Computed values

O(2×1)/Mo(110) with threefold-hollow adsorption at θ_O = 0.5, surface O atom (bonded to 3 Mo, and to Si of the adsorbate; 0.3 Å above the adsorbate-free surface's top heavy atom) beside reacted SiH3(NiPr2) (split into C6H16NSi (on O) and H (on Mo)), coverage 0.89 × 10¹⁴ cm⁻² / r²SCAN on r²SCAN+rVV10 geometries (remark: other products may be lower) / ground-state Bader charge of O: -1.43 e / final-state Bader charge of O, including the core-hole charge: -0.92 e
α-quartz SiO2(0001) with 9.7 geminal silanols per nm², O atom (bonded to O and Si of the surface) of adsorbed atomic O, coverage 0.70 per nm² / r²SCAN on r²SCAN+rVV10 geometries (remark: at best metastable, as a reacted form is lower; a bond of the surface opens; less sure, as electrons probably drifted into a level that the hole pulls down) / final-state Bader charge of O, including the core-hole charge: -0.46 e / change in adsorbate Bader electron population from the ground state to the core-hole state (overestimates electron transfer): 0.64
bare Ru(0001), O atom (bonded to Ru, and to 3 Ru of the surface) of intact adsorbed RuO4, coverage 0.99 per nm² / r²SCAN on r²SCAN+rVV10 geometries (remark: partly dissociated, with a bond stretched by over 18%; at best metastable, as a reacted form is lower) / ground-state Bader charge of O: -0.91 e / final-state Bader charge of O, including the core-hole charge: -0.68 e / change in adsorbate Bader electron population from the ground state to the core-hole state (overestimates electron transfer): 0.84
gaseous propionic acid (EtCOOH), O atom (bonded to H and C), isolated molecule / r²SCAN on r²SCAN+rVV10 geometries / ground-state Bader charge of O: -1.21 e / final-state Bader charge of O, including the core-hole charge: -0.71 e
amorphous HfO₂ with 6.7 OH groups/nm², surface O atom (bonded to H and Hf, and to Hf of the adsorbate; level with the adsorbate-free surface's top heavy atom; one of 2 alike) beside intact adsorbed HfBr4, coverage 0.84 × 10¹⁴ cm⁻² / r²SCAN on r²SCAN+rVV10 geometries (remark: one small patch, and a learned potential made the glass) / ground-state Bader charge of O: -1.33 e / final-state Bader charge of O, including the core-hole charge: -0.82 e
Mo(110)/m-HfO₂(010)/Mo(110) MIM structure with 5.6 added oxygen atoms per nm², O atom (bonded to 1 Mo at 2.02 Å and 2 Hf at 2.04 to 2.05 Å; 1.9 Å into the monoclinic HfO2(010) from the electrode's outer plane) in a stack / r²SCAN (remark: one small model of the interface) / ground-state Bader charge of O: -1.29 e / change in the atom's electron count on creating its core hole, for bands within about 1 eV of the Fermi level: -0.02
GaAs(110) with one OH on each surface Ga atom and one H on each surface As atom, surface O atom (bonded to Ga, and to Hf of the adsorbate; level with the adsorbate-free surface's top heavy atom) beside the adsorbed product of the step O-H* + HfCl4 → O-HfCl3* + HCl, coverage 0.74 × 10¹⁴ cm⁻² / r²SCAN on r²SCAN+rVV10 geometries (remark: the surface is metastable, as it has a lower form; the product may have lower forms) / ground-state Bader charge of O: -1.22 e / final-state Bader charge of O, including the core-hole charge: -0.74 e
Si₀.₅Ge₀.₅(100)-(2×1):H with one H per dimer atom, O atom (in O2; bonded to O, and to Si of the surface; one of 2 alike) of reacted O2 (inserted into a surface Si-Si bond), coverage 0.82 × 10¹⁴ cm⁻² / r²SCAN on r²SCAN+rVV10 geometries (remark: one random arrangement of the alloy; other products may be lower) / ground-state Bader charge of O: -0.84 e / spread of initial-state O 1s binding-energy shifts over like sites (maximum minus minimum): 0.23 eV
bare NiSi (010) substrate (Pnma axes, b < a, c), O atom (bonded to H, and to Si of the surface) of intact adsorbed OH, coverage 0.89 × 10¹⁴ cm⁻² / r²SCAN on r²SCAN+rVV10 geometries (remark: the thin slab distorts; the surface is metastable, as it has a lower form) / ground-state Bader charge of O: -1.47 e / final-state Bader charge of O, including the core-hole charge: -1.13 e / change in adsorbate Bader electron population from the ground state to the core-hole state (overestimates electron transfer): 0.32
additional O atom in a-Ti₄₂Si₈N₅₀, in one cell, at the highest saddle of the easiest endless path, with nearby atoms Ti 1.88, Ti 2.02, Si 2.25 Å away / r²SCAN (remark: a learned potential made the glass) / O Bader charge: -1.26 e / estimated partial volume per O atom: 3.0 Å³ / Δr_max over all host atoms (found for N): 3.01 Å
ordered Hf₀.₅Zr₀.₅O₂ [Pc, #7], substitutional Au impurity at the Hf site, polar orthorhombic phase, Hf and Zr in alternate (001) planes, charge +1, atom: O with 1 Au at 2.01 Å and 2 Zr at 2.07 to 2.23 Å, 2.0 Å from the defect / r²SCAN / ground-state Bader charge of O: -1.05 e
clean Si(100)-p(2×2) with buckled dimers, O atom (in OH; bonded to H, and to Si of the surface) of reacted acetylacetone (enol) (split into C5H7O (on Si) and OH (on Si)), coverage 0.85 × 10¹⁴ cm⁻² / r²SCAN on r²SCAN+rVV10 geometries (remark: other products may be lower) / ground-state Bader charge of O: -1.48 e / final-state Bader charge of O, including the core-hole charge: -0.89 e / change in adsorbate Bader electron population from the ground state to the core-hole state (overestimates electron transfer): 0.18
InGaZnO₄ [P2/m, #10], O self-interstitial, Ga/Zn row ordering, q = 0, O site with d(Ga–O) = 1.94 Å (×1) and d(In–O) = 2.21–2.23 Å (×3) / r²SCAN / q_Bader(O) for one atom 0.0 Å from the defect center: -0.71 e / q_Bader(O) for one atom 1.5 Å from the defect center: -0.70 e / q_Bader(Ga) for one atom 1.9 Å from the defect center: 1.95 e / q_Bader(In) for one atom 2.2 Å from the defect center: 1.95 e / q_Bader(O) for one atom 2.5 Å from the defect center: -1.29 e / average net Bader charge of 4 oxygen atoms at a distance of 2.9 Å from the defect centre: -1.29 e
α-Al₂O₃, O vacancy adjacent to a substitutional C impurity at the O site, in the q = +2 charge state / r²SCAN / q_Bader(O) for one atom 3.8 Å from the defect center: -1.68 e
bare β-Si3N4(0001), O atom (in OH; bonded to H, and to Si of the surface; donating an H bond to N) of reacted H2O (split into OH (on Si) and H (on N)), coverage 0.67 per nm² / r²SCAN on r²SCAN+rVV10 geometries (remark: the surface is metastable, as it has a lower form; other products may be lower) / ground-state Bader charge of O: -1.49 e / final-state Bader charge of O, including the core-hole charge: -0.86 e / change in adsorbate Bader electron population from the ground state to the core-hole state (overestimates electron transfer): 0.25
4H-SiC, interstitial O atom, 4H polytype, charge -2, atom: O with 4 Si at 1.77 to 1.79 Å and 2 C at 2.31 Å, part of the defect / r²SCAN / ground-state Bader charge of O: -1.74 e
clean MgO(100), surface O atom (bonded to 4 Mg, and to Si of the adsorbate; 0.5 Å above the adsorbate-free surface's top heavy atom) beside intact adsorbed SiH2Cl2, coverage 0.71 × 10¹⁴ cm⁻² / r²SCAN on r²SCAN+rVV10 geometries (remark: a bond of the surface opens) / ground-state Bader charge of O: -1.69 e / final-state Bader charge of O, including the core-hole charge: -0.98 e
Si2N2O [Cmc21], Al on Si's site, charge -1 / r²SCAN / q_Bader(O) for one atom 1.7 Å from the defect center: -1.63 e / average net Bader charge of 3 nitrogen atoms at a distance of 1.8 Å from the defect centre: -2.31 e / average net Bader charge of 5 silicon atoms at a distance of 3.0 Å from the defect centre: 3.12 e / average net Bader charge of 2 silicon atoms at a distance of 3.1 Å from the defect centre: 3.12 e / average net Bader charge of 2 nitrogen atoms at a distance of 3.2 Å from the defect centre: -2.31 e / q_Bader(O) for one atom 3.4 Å from the defect center: -1.64 e
anatase (TiO₂), substitutional vanadium impurity at the Ti site, charge +1, atom: O with 1 V at 1.79 Å and 2 Ti at 2.04 to 2.09 Å, 1.8 Å from the defect / r²SCAN / ground-state Bader charge of O: -1.07 e / defect-induced change in the Bader charge on oxygen: 0.09 e
monoclinic ZrO2 [P21/c], Ru on Zr's site, charge -2, atom: O with 3 Zr at 2.07 to 2.13 Å, 2.9 Å from the defect / r²SCAN / ground-state Bader charge of O: -1.31 e / defect-induced change in the Bader charge on oxygen: 0.05 e
structurally distorted (100)-oriented cubic TaN with a bare surface, O atom (bonded to 2 H, and to Ta of the surface) of intact adsorbed H2O, coverage 0.65 × 10¹⁴ cm⁻² / r²SCAN on r²SCAN+rVV10 geometries (remark: the thin slab distorts; the surface is metastable, as it has a lower form; at best metastable, as a reacted form is lower) / ground-state Bader charge of O: -1.32 e / final-state Bader charge of O, including the core-hole charge: -1.02 e / change in adsorbate Bader electron population from the ground state to the core-hole state (overestimates electron transfer): 0.73
Si-terminated bare CoSi₂(111) surface (outermost trilayer Si-Co-Si), O atom (bonded to N, and to Si of the surface) of intact adsorbed N2O, coverage 0.91 × 10¹⁴ cm⁻² / r²SCAN on r²SCAN+rVV10 geometries (remark: at best metastable, as a reacted form is lower) / ground-state Bader charge of O: -0.90 e / final-state Bader charge of O, including the core-hole charge: -0.59 e / change in adsorbate Bader electron population from the ground state to the core-hole state (overestimates electron transfer): 0.64
clean Cu(111), O atom (bonded to C and Hf; one of 2 alike) of intact adsorbed Hf(OMe)4, coverage 1.14 × 10¹⁴ cm⁻² / r²SCAN on r²SCAN+rVV10 geometries (remark: the hole is probably overscreened in this small cell; a charge-transfer final state, so the main line may lie higher) / final-state Bader charge of O, including the core-hole charge: -0.69 e / change in adsorbate Bader electron population from the ground state to the core-hole state (overestimates electron transfer): 0.53
bixbyite In2O3 [Ia-3], Hf on In's site next to a vacancy of In, charge -2, on the In site with 6 O at 2.18 Å and the In site with 6 O at 2.13 to 2.23 Å, atom: O with 3 In at 2.04 to 2.13 Å, 2.5 Å from the defect / r²SCAN / ground-state Bader charge of O: -1.25 e / defect-induced change in the Bader charge on oxygen: 0.04 e
C-type Y₂O₃, O self-interstitial adjacent to an interstitial H atom, charge -1, atom: O with 1 H at 1.01 Å, 4 Y at 2.30 to 2.43 Å and 6 O at 2.44 to 2.68 Å, part of the defect / r²SCAN / ground-state Bader charge of O: -1.42 e / defect-induced change in the Bader charge on oxygen: 0.05 e
TiN(111) slab capped by a complete O plane in place of the next N plane, with one O–H bond per three capping O atoms, surface O atom (bonded to 3 Ti; level with the adsorbate-free surface's top heavy atom) beside reacted N2O (split into N2 (with no bond to the surface) and O (on Ti)), coverage 1.08 × 10¹⁴ cm⁻² / r²SCAN on r²SCAN+rVV10 geometries (remark: an idealized termination; other products may be lower) / ground-state Bader charge of O: -1.24 e / final-state Bader charge of O, including the core-hole charge: -0.79 e